Calculated properties

As measured, GeS (Pnma) has a thermal conductivity of 2 W/(m K) (single crystal, 298 K, approximate). We ran r2SCAN+rVV10 on alpha-GeS and found that its lattice contribution to the thermal conductivity along a at 300 K (Boltzmann transport, r2SCAN functional) is 1.90 W m⁻¹ K⁻¹, its component of the lattice thermal conductivity tensor along b at 300 K (DFT-r2SCAN, BTE) is 11.06 W m⁻¹ K⁻¹, its r2SCAN BTE lattice thermal conductivity along c at 300 K is 4.27 W m⁻¹ K⁻¹, its phonon mean-free-path at a normalised accumulated thermal conductivity of 0.5 at 300 K (Peierls–Boltzmann equation, r²SCAN) is 24.5 nm, its direction-averaged phonon thermal conductivity of the isotopically pure crystal at 300 K from the Boltzmann transport equation with r2SCAN is 6.05 W m⁻¹ K⁻¹ and its Γ_4ph/Γ_total of heat-carrying phonons at 300 K (r2SCAN, BTE) is 8.0 %. We ran r2SCAN+rVV10 on AgCd2InSe4 in I-42m and found that its lattice contribution to the thermal conductivity along a at 300 K (Boltzmann transport, r2SCAN functional) is 1.38 W m⁻¹ K⁻¹, its component of the lattice thermal conductivity tensor along b at 300 K (DFT-r2SCAN, BTE) is 1.38 W m⁻¹ K⁻¹, its r2SCAN BTE lattice thermal conductivity along c at 300 K is 1.51 W m⁻¹ K⁻¹, its phonon mean-free-path at a normalised accumulated thermal conductivity of 0.5 at 300 K (Peierls–Boltzmann equation, r²SCAN) is 31.6 nm, its direction-averaged phonon thermal conductivity of the isotopically pure crystal at 300 K from the Boltzmann transport equation with r2SCAN is 1.43 W m⁻¹ K⁻¹ and its Γ_4ph/Γ_total of heat-carrying phonons at 300 K (r2SCAN, BTE) is 39.0 %.